DFT results

r2SCAN+rVV10 gives the SnS-type SnTe monolayer (ε$_{zigzag}$ = +4%, armchair axis fixed, relaxed from a polar configuration) (remark: not checked against measurements; another form is lower than the polar one) a closest Sn–Te contact around 5-coordinate Sn of 2.89 Å and a longest Sn–Te bond length (5-fold coordinated Sn) of 3.48 Å.